Simulation summary

crystal  symmetry  functional  IR intensity of the strongest mode [km/mol per formula unit]  summed intensity of all IR-active modes per unit volume [km/mol per Å³]  strength of the most intense infrared absorption line normalised to the summed strength of all lines [%]  highest Γ-point phonon frequency without LO–TO splitting [cm⁻¹]
Cs6LaSc(AsO4)4  C2/m  r2SCAN meta-GGA  2351  33.54  13  887